Simulation summary

With harmonic transition-state theory on r2SCAN+rVV10//rev-vdW-DF2, we obtain for the reaction Ir(C2H4)2(acac)* → Ir(C2H4)2* + acac* on Ir(111) precovered with 5.0 C2H5 per nm² (1.61 nm² cell, acac: acetylacetonate) (remark: the same calculation in rev-vdW-DF2 missed its lab check on clean surfaces' barriers; the barrier may be too high, as the path starts above the reactants' lowest state; DFT didn't follow the whole path; may be too fast, as any rise to the separated fragments isn't counted) a 200 °C forward rate constant, log10(k/s⁻¹) of -15.7, a 300 °C forward rate constant, log10(k/s⁻¹) of -11.0, a 400 °C forward rate constant, log10(k/s⁻¹) of -7.7 and a log10(sr) at 300 °C, with sr the reactive sticking coefficient without blocking by the layer of -21.7.
Calculations on the second intermediate in the aqueous cleavage of the Si-O bond of SiF3-OH by H3PO4 (3 further explicit waters, etchant at 1 mol/L, associative path; at this point: adduct) with ωB97M-V/SMD//B3LYP-D4 yield a Si-O WBO (bond to leaving group) of 0.45 and an IAO partial charge of the leaving oxygen atom of -0.72 e.
Calculations on a nearest-neighbor O_As–Mg_Ga pair in ZB AsGa (ground-state configuration in each charge state) with DFT-HSE06 yield an ε(1-/2-) − Ev of 1.25 eV, a shift per unit pressure of the (-1/-2) defect level measured from the valence band edge, ET − EV of -9 meV/GPa and a rate of change with pressure of EC − ET for the (-1/-2) level of 127 meV/GPa.
Calculations on the band of the antisymmetric C-H stretch of CH2 bonded to C and three Ru (one mode per cell) at the reacting site after the step ZnEt2 → ZnEt* + Et* on adsorbate-free Ru(0001) (cell area 1.0 nm²) with r2SCAN+rVV10 (remark: such values missed their lab check in r2SCAN+rVV10; the product may have lower forms) yield a wave number (harmonic) of 2398 cm^-1 and a vibrational wavenumber in the harmonic approximation with hydrogen exchanged for deuterium of 1769 cm^-1.
With DFT-r2SCAN, we obtain for a silicon vacancy (V_Si) in the vicinity of the Si(111)-SiO2 interface (4-fold Si-coordinated site in Si, 1.5 Å away from interface 2, EF = EV(Si), μ from elemental Si) (remark: one site in one model; the defect moves or rebonds away from this site; not checked against measurements) a defect formation energy in charge state +2 of 4.28 eV and a defect formation energy in charge state +1 of 3.59 eV.
Calculations on H2O on EtCp-precovered Rh(111) (1.9 EtCp/nm²) (surface cell area 1.57 nm²) with optB88-vdW//rev-vdW-DF2 (remark: the same calculation in rev-vdW-DF2 missed its lab check on clean surfaces; the clean surface's cell may differ in width; it binds differently on the clean surface) yield an adsorption energy penalty vs. the clean surface (positive = weaker binding) of 0.02 eV.
Calculations on Cl trapped at a vacancy of Si in Ni3Si [Pm-3m] (Cl next to 12 Ni) with DFT-r2SCAN (remark: rough, from a coarse k-mesh) yield a relaxation volume of 6.4 Å3.
With B3LYP-D4/C-PCM, we obtain for the third transition state in the aqueous cleavage of the Si-O bond of Si(OH)3-OH by water (helped by H2SO4) (3 further explicit waters, etchant at 1 mol/L, its parts already together, associative path; at this point: Si-O breaks) a Si–O_LG distance (LG: leaving group) of 2.252 Å and an imag. freq. (abs. value) of 174 cm^-1.
Calculations on the reaction B-N + HCl → B-Cl + H-N of one molecule with one B-N bond in trigonally bonded (sp²) a-BN (attack on the B of an BN3 unit at one 1.44 Å bond chosen for a low saddle point, leaving N shared by 3 B at 106° and 112° to that bond) with r2SCAN+rVV10 (remark: barely checked against measurements; the glass is a bond-switching model; probably about 0.2 eV too low, to judge by coupled cluster on molecules; the highest of 2 saddles) yield a ΔE‡ (relative to the separated gas molecule and glass) of -0.54 eV.
Calculations on Ge on Si's site next to a vacancy of C in 4H-SiC [P63mc] (4H polytype, charge 0, on the C site with 4 Si at 1.89 Å and the Si site with 4 C at 1.89 to 1.90 Å, atom: Ge with 3 C at 1.96 to 2.10 Å, part of the defect) with HSE06 ΔSCF on r2SCAN geometries (remark: such values missed their lab check) yield a Ge 2p core-level binding energy shift relative to substitutional Ge on the Si site in charge state 0 of -0.43 eV.
With rev-vdW-DF2, we obtain for SiH3SiH2SiH2 adsorbed on Si-terminated IrSi(011) (axes b < a < c) precovered with 8.9 Cl per nm² (1.57 nm² cell) (remark: this method missed its lab check on clean surfaces) a ΔE_form (ref. SiH4(g) and H2(g)) of -0.99 eV.
With DFT-HSE06, we obtain for the Ta_i defect in α-OSn [P4/nmm] (remark: an unsure finite-size correction; a lower state may be missing; spin-orbit coupling matters here, and is left out; less sure for a partly filled d or f shell; a charge may not be stable; this method missed its lab check) an ε(3+/2+) − Ev of 0.06 eV, an Ec − ε(3+/2+) of 0.28 eV, an Ec − ε(2+/1+) of 0.12 eV and an Ec − ε(1+/0) of 0.09 eV.